First-principles data

| formula | space group | system | functional | remark | result |
|---|---|---|---|---|---|
| La3Y2Au3 | Immm, No. 71 | - | r²SCAN | - | interstitial electron count per f.u. 0.10 |
| fergusonite YNbO4 | C2/c | Nb vacancy, in the growth that favours it most | r2SCAN with HSE06 band edges | - | ΔE_f(q = +3) with the Fermi energy at the VBM 2.18 eV; ΔE_f(q = +2) with the Fermi energy at the VBM 2.82 eV; ΔE_f(q = +1) with the Fermi energy at the VBM 4.28 eV; ΔE_f(q = 0) with the Fermi energy at the VBM 5.53 eV; ΔE_f(q = -1) with the Fermi energy at the VBM 7.76 eV; ΔE_f(q = -2) with the Fermi energy at the VBM 10.11 eV |
| CsLiPuO3 | P21/m | - | r2SCAN shifted to the HSE06 gap | - | lowest photon energy with direct absorption coefficient α_dir ≥ 10 μm⁻¹ 3.39 eV |
| TaNi4Al3 | R-3m | - | r²SCAN | - | energy of the lowest plasmon mode 17.29 eV; bandwidth of hyperbolic dispersion 0.00 eV |
| double perovskite strontium magnesium tungstate | I4/m, No. 87 | V_O, Wyckoff site 8h, x = 0.22, y = 0.29, z = 0 | DD-RSH-CAM | further charges may be stable | trap depth E_c − E_t (1+/0) 1.25 eV |
| Sn3W(PO4)6 | R3, No. 146 | temp. 300 K | r²SCAN | - | percentage share of four-phonon interactions in the scattering of heat-conducting phonons 14; coherences' conductivity κ_C as a percentage of total lattice thermal conductivity 34 |
| manganese(II) metaphosphate (MnP2O6) | C2/c, No. 15 | temp. 300 K | r2SCAN+U | - | frequency at which the normalised accumulated lattice thermal conductivity for 100 nm crystallites reaches 90% 262 cm^-1 |
| Ba2MgSnS5 | Cmc21, No. 36 | - | r2SCAN+rVV10 | - | root mean square displacement (RMSD) of Sn along the crystallographic a axis at 298 K 0.089 Å; b-axis RMS displacement of Sn at 298 K 0.117 Å; rms thermal displacement of Sn atoms parallel to c at 298 K 0.102 Å; root mean square displacement (RMSD) of S along the crystallographic a axis at 298 K 0.114 Å; b-axis RMS displacement of S at 298 K 0.120 Å; rms thermal displacement of S atoms parallel to c at 298 K 0.111 Å |
| Ca4Ag3Au2 | P-3m1, No. 164 | Au-197 Moessbauer spectrometry | r²SCAN | - | quadrupole splitting ΔE_Q of Au -1.46 mm/s; principal component of the electric field gradient at the gold site -13.8 ×10²¹ V/m²; electric field gradient asymmetry η at the gold nucleus 0.00 |
| Ag3MnO4 | C2/c | - | r2SCAN + SOC | - | magneto-crystalline anisotropy energy density K_MCA 0.12 MJ/m³; anisotropy energy E_ani 0.087 meV per magnetic atom; magnetic anisotropy field H_K 1.5 T; magnetic hardness parameter κ 1.91; upper limit of the energy product 8 kJ/m³ |
| Ta3Au2 | I4/mmm, No. 139 | - | r²SCAN | - | principal component of the electric field gradient at the gold site -11.6 ×10²¹ V/m²; electric field gradient asymmetry η at the gold nucleus 0.00; Au NQCC (absolute value) 153 MHz; highest Au NQR frequency 76.7 MHz |
| MoPt2-type CrNi2 | Immm | - | r2SCAN + SOC | - | magneto-crystalline anisotropy energy density K_MCA 0.055 MJ/m³; anisotropy energy E_ani 0.011 meV per magnetic atom |
| SrCaPd2P2 | P-3m1, No. 164 | - | r²SCAN | - | visible light transmittance of a 10 nm film 41 % |
| Ni2PtSn | P4/mmm, No. 123 | - | r²SCAN | - | principal component of the electric field gradient at the platinum site -18.9 ×10²¹ V/m²; electric field gradient asymmetry η at the platinum nucleus 0.00 |
| SrTiIr | P4/nmm, No. 129 | Ir-193 Moessbauer spectrometry | r²SCAN | - | quadrupole splitting ΔE_Q of Ir -1.93 mm/s; principal component of the electric field gradient at the iridium site -12.5 ×10²¹ V/m²; electric field gradient asymmetry η at the iridium nucleus 0.00 |
| junction between MgS and ZnS0.6875Te0.3125, coherently strained to (001)-oriented ZnSe | - | - | HSE06 + SOC | the hole barrier from the first layer into the second missed its lab check | E_c(ZnS0.6875Te0.3125) - E_c(MgS) -0.407 eV |